Simulation summary

At the r2SCAN meta-GGA level, the P–As complex (PSi–AsSi) in 4H-carborundum (most stable configuration of each charge state) (remark: the pair may not be bound; its two charges lie on unlike sites or axes; not checked against measurements) shows a transition level (0/2+) above Ev of 2.34 eV, a shift per unit pressure of the (+2/0) defect level measured from the valence band edge, ET − EV of 18 meV/GPa and a pressure coefficient of EC − ε(+2/0) of -16 meV/GPa.